Calculated properties

[r²SCAN+rVV10 with HSE06 band edges] orthorhombic SiAs2 (space group Pbam), Se on As's site, site 4h at 0.05 0.89 0.5, in the growth that favours it most (remark: further charges may be stable): formation energy with the Fermi level at midgap = 0.91 eV
[r²SCAN] Y5Si1.5Sn1.5 (space group #193), random mixed crystal: atomic volume = 26.7 Å^3/atom
[HSE] zinc blende aluminum arsenide, Vac_{As}-Te_{As} pair (remark: Te_As–v_As can rearrange into a lower defect): binding energy Eb (energy released on pairing) for p-type limit, EF = Ev = -0.74 eV, binding energy Eb (energy released on pairing) for EF = Ev + Eg/2 = 0.17 eV, binding energy Eb (energy released on pairing) for neutral defects = 1.54 eV
[HSE] CaMgMnF6 (space group P-31c), (10-11) surface, ending in F over Mg (out of MgF) and F, from the bulk band edges: ionization potential (IP) = 7.56 eV
[r²SCAN+U] Ta2V0.917Mg0.083O6 (space group #136), random mixed crystal: ΔEf = -3.05 eV/atom
[r²SCAN with HSE06 band edges] orthorhombic ordered Sr0.75Ca0.25O (space group #65), Vac_{Sr} center, Wyckoff position 2a (0, 0, 0) (remark: further charges may be stable): ZPL of the conduction-band-to-defect transition (initial charge state -1) = 3.66 eV, relaxation energy for electron capture in charge state -1 = 0.81 eV, average phonon energy ⟨ħω⟩ for electron trapping at a defect of charge -1 = 42 meV, lower limit of the Huang-Rhys parameter for electron capture at q = -1 = 19.4, classical barrier height Eb for radiationless electron capture at defect charge -1 = 2.50 eV, Eem (radiative e⁻ capture, initial charge -1) = 2.85 eV
[r²SCAN+rVV10 with HSE06 band edges] stibioclaudetite (AsO3Sb), H_{i} center, at the chemical potential limit most favorable to the defect: E_form at the VBM (q = +1) = -1.16 eV, E_form at the VBM (q = 0) = 2.04 eV, E_form at the VBM (q = -1) = 4.96 eV
[HSE] K2SnSe3 (space group P-1), (110) surface, ending in K over Se, from the bulk band edges: ionization potential (IP) = 5.26 eV
[r²SCAN] hexagonal CoIn3Y8 (space group #186), (0001) surface, top layer 3 Y, then 3 In and, on the other side, top layer 3 Y, then Y: avg. surface energy γs = 1.20 J/m^2, half the trace of the mean surface stress tensor (tensile positive) = 1.3 N/m
[r²SCAN+rVV10 with HSE06 band edges] chalcopyrite lithium aluminum telluride, Si_{Al} center: ZPL (h⁺ capture at q = 0) = 1.88 eV, Franck–Condon relaxation energy on hole trapping by the 0 charge state = 0.37 eV, average phonon energy for hole capture in charge state 0 = 24 meV, lower-bound Huang-Rhys factor for capture of a hole by the defect with charge 0 = 15.4, classical hole capture barrier (q = 0) = 1.54 eV, emission peak energy for radiative hole capture in charge state 0 = 1.51 eV
[r²SCAN+rVV10 with HSE06 band edges] tetragonal ordered GaSb0.5As0.5 (space group #122), Vac_{As} center: ZPL of the conduction-band-to-defect transition (initial charge state +1) = 0.58 eV, relaxation energy for electron capture in charge state +1 = 0.50 eV, average phonon energy ⟨ħω⟩ for electron trapping at a defect of charge +1 = 10 meV, lower limit of the Huang-Rhys parameter for electron capture at q = +1 = 48.5, classical barrier height Eb for radiationless electron capture at defect charge +1 = 0.00 eV
[r²SCAN] Pt2CuIn (space group P4/mmm), (100) surface, ending in PtCu over PtIn: E_vac − EF = 4.93 eV